monoclinic RuIrO3 in P21/c by DFT-r2SCAN → formation energy -0.93 eV/atom
NiAl3Ge3 in P-3m1 by DFT-PBEsol → formation energy -0.18 eV/atom
rhombohedral CaNi in R-3m by DFT-r2SCAN → formation energy -0.11 eV/atom
monoclinic niobium trisulfide in P21/m by r2SCAN+rVV10 → formation energy -0.92 eV/atom